Computed values

compound  method  remark  reaction energy (each species adsorbed separately) [eV]
decomposition of chemisorbed or physisorbed SiFI2 to surface-bound SiI2 and F on Ni/Si-terminated NiSi(111)  r2SCAN+rVV10//rev-vdW-DF2  not checked against measurements; the surface itself rearranges; a bond is so stretched that an adsorbate may be little more than its pieces  -0.89